Computed values

## 2D heterostructure ZrS3/WS2
r2SCAN+rVV10 results
areal binding energy: 17.5 meV/Å²
vdW gap width: 3.37 angstrom
potential step due to the interface dipole: 0.00133 eV

## MgI2 on GeI2
r2SCAN+rVV10 results
areal binding energy: 9.29 meV/Å²
vdW gap width: 3.85 angstrom
potential step due to the interface dipole: -0.0244 eV

## 2D heterostructure HgI2/WS2
r2SCAN+rVV10 results
areal binding energy: 11.4 meV/Å²
vdW gap width: 3.54 angstrom
potential step due to the interface dipole: 0.000368 eV

## CdBr2 on BiITe
r2SCAN+rVV10 results
areal binding energy: 9.88 meV/Å²
vdW gap width: 3.63 angstrom
potential step due to the interface dipole: -0.0200 eV

## 2D heterostructure Mg(OH)2/Sb2Te3
r2SCAN+rVV10 results
areal binding energy: 13.0 meV/Å²
vdW gap width: 2.56 angstrom
potential step due to the interface dipole: -0.211 eV

## 2D heterostructure ZrSeS/MoSe2
r2SCAN+rVV10 results
areal binding energy: 15.4 meV/Å²
vdW gap width: 3.40 angstrom
potential step due to the interface dipole: 0.0649 eV

## 2D heterostructure PtSeTe/WSSe
r2SCAN+rVV10 results
areal binding energy: 15.8 meV/Å²
vdW gap width: 3.73 angstrom
potential step due to the interface dipole: -0.00300 eV

## 2D heterostructure BiOI/SnSb2Te4
r2SCAN+rVV10 results
areal binding energy: 12.7 meV/Å²
vdW gap width: 3.73 angstrom

## 2D heterostructure GeH/HfSSe
r2SCAN+rVV10 results
remark: unreliable, as it has next to no gap
areal binding energy: 8.99 meV/Å²
vdW gap width: 2.67 angstrom
potential step due to the interface dipole: -0.0253 eV

## 2D heterostructure Bi2Te2S/SnSe2
r2SCAN+rVV10 results
areal binding energy: 13.5 meV/Å²
vdW gap width: 3.58 angstrom
potential step due to the interface dipole: -0.0668 eV

## 2D heterostructure LaOI/phosphorene
r2SCAN+rVV10 results
areal binding energy: 13.2 meV/Å²
vdW gap width: 3.66 angstrom
potential step due to the interface dipole: -0.116 eV

## ZrSe2 on ZrS2
r2SCAN+rVV10 results
areal binding energy: 13.7 meV/Å²
vdW gap width: 3.33 angstrom
potential step due to the interface dipole: -0.0156 eV

## 2D heterostructure PdSe2/WSSe
r2SCAN+rVV10 results
areal binding energy: 16.0 meV/Å²
vdW gap width: 3.39 angstrom
potential step due to the interface dipole: 0.0664 eV

## HfSSe on MoTeS
r2SCAN+rVV10 results
areal binding energy: 15.7 meV/Å²
vdW gap width: 3.37 angstrom
potential step due to the interface dipole: -0.0258 eV

## 2D heterostructure HfSe3/In2Se3-tet
r2SCAN+rVV10 results
areal binding energy: 14.1 meV/Å²
vdW gap width: 3.54 angstrom
potential step due to the interface dipole: -0.0192 eV

## 2D heterostructure PbI2/WS2
r2SCAN+rVV10 results
areal binding energy: 11.9 meV/Å²
vdW gap width: 3.57 angstrom
potential step due to the interface dipole: -0.0548 eV